DFT results

1. ZrGe2Si3N8 (space group Pm, No. 6): PET-MAD-S 1.6 (machine-learned potential) (remark: doubtful: the cell and its end members may not have kept one structure) mixing energy relative to Ge3Si3N8 and Zr3Si3N8 in the Pm structure 49.12 meV atom⁻¹